Formula, Space group, Theory, Remark, Mixing energy relative to Pb2Sn2S3Te and Pb2Sn2Se3Te in the Pmm2 structure [meV per atom]
Pb4S5SeSn4Te2, Fmm2, BEEF-vdW, doubtful: the cell and its end members may not have kept one structure, 5.559